| crystal | space group | functional | result |
|---|---|---|---|
| NbMo3S3Se2Te3 | Pm | PBE+D3(BJ) | mass density 6.783 g/cm³; average nearest-neighbour interatomic distance 2.513 Å; a 5.782 Å; b lattice parameter 3.272 Å; c 13.19 Å; conventional-cell β 93.13 deg |
| ordered Sn0.25Si0.25Ge0.5 | P-4m2, no. 115 | DFT-PBEsol | mass density 4.919 g/cm³; average nearest-neighbour interatomic distance 2.482 Å; average distance from Si to its 4 nearest neighbors 2.440 Å; average distance from Sn to its 4 nearest neighbors 2.606 Å |
| Bi2InSbTe4Se2 | Cm | PBE+D3(BJ) | mass density 7.184 g/cm³; average nearest-neighbour interatomic distance 2.918 Å; a 19.75 Å; b lattice parameter 4.257 Å; c 7.351 Å; conventional-cell β 98.24 deg |
| B4PN3 | P-43m, no. 215 | DFT-PBE | mass density 3.264 g/cm³; average nearest-neighbour interatomic distance 1.669 Å; a 3.896 Å; average distance from N to its 4 nearest neighbors 1.648 Å; average distance from P to its 4 nearest neighbors 1.817 Å |